DFT results

Sn replacing In, plus added H, near the interface of an amorphous HfO₂ layer on amorphous In₂O₃, 0.3 Å into the a-In₂O₃ from interface 1 by HISS (remark: one site in one model; shallow levels aren't counted; its depth differs with its charge) -> most stable charge state over the full EF range of the a-In₂O₃ bandgap 2 e